DFT results

compound, space group, case, theory, result
ordered Cs₀.₅Rb₀.₅Au, R3̄m, -, r2SCAN+rVV10, formation energy from the elements -0.2 eV atom⁻¹
KYTe₂, R3̄m, temperature: 300, "self-consistent phonons (a learned potential corrected by r2SCAN+rVV10, on DFT's structure as the potential relaxed it when warm)", "static frequency of the softest supercell mode at room temperature from SCPH with an r2SCAN-corrected MLIP 31 1/cm; static frequency of the softest cell-doubling mode at room temperature (SCPH, r2SCAN-corrected potential) 31 1/cm; static frequency of the lowest Γ-point optical phonon at room temperature from SCPH with an r2SCAN-corrected potential 91 1/cm; lattice anharmonicity σ at room temperature calculated by SCPH with an r2SCAN+rVV10-corrected machine-learning force field 0.22; SCPH atomic volume at room temperature using an r2SCAN-corrected potential 35.50 Å^3/atom; vibrational free energy at room temperature from SCPH with an r2SCAN-corrected potential -54.3 meV atom⁻¹"